Task: estimate the LAK + Landauer transport result for interstitial N at the asymmetric 70° grain boundary (10 -6 -4 1)/(8 -6 -2 -9) in hcp Ru (site ranked 3 of 130 from the most stable by a learned potential, 0.99 solute atoms per nm²) (remark: the same calculation in r2SCAN missed its lab check on pure metals' clean boundaries).
Answer: solute-induced increase in specific grain boundary resistance 0.032 fΩ m², specific resistance (resistance × area) 0.797 fΩ m², mean probability of electron backscattering into the (10 $\bar{6}$ $\bar{4}$ 1) grain for incidence from that grain 52.9 %, mean probability of electron backscattering into the (8 $\bar{6}$ $\bar{2}$ $\bar{9}$) grain for incidence from that grain 58.6 % and Landauer conductance per unit area 0.6992 ×10¹⁵ S/m²

Q: What does PBEsol + Landauer transport give for C interstitial at the asymmetric Σ33 ($\bar{2}$ $\bar{1}$3 5)/($\bar{3}$ $\bar{3}$ 2) grain boundary in bcc Mo (misorientation angle 33.6°) (stability rank 64 (of 76 sites, from the most stable down) by ML interatomic potential, 0.72 solute atoms per nm² of area) (remark: the same calculation in r2SCAN missed its lab check on pure metals' clean boundaries)?
A: The solute-induced increase in specific grain boundary resistance is 0.072 fΩ m², the specific resistance (resistance × area) is 0.885 fΩ m², the mean probability of electron backscattering into the ($\bar{2}$ $\bar{1}$3 5) grain for incidence from that grain is 53.0 %, the mean probability of electron backscattering into the ($\bar{3}$ $\bar{3}$ 2) grain for incidence from that grain is 52.2 % and the Landauer conductance per unit area is 0.5947 ×10¹⁵ S/m².

Task: estimate the PBEsol + Landauer transport result for S in the Σ = 5 (310) symmetric tilt boundary of fcc Cu, tilt axis [001] (replacing Cu, 1.24 solute atoms per nm²) (remark: the same calculation in r2SCAN missed its lab check on pure metals' clean boundaries).
Answer: solute-induced increase in specific grain boundary resistance 0.141 fΩ m², specific resistance (resistance × area) 0.293 fΩ m², mean electron reflectance 25.2 % and Landauer conductance per unit area 0.8589 ×10¹⁵ S/m²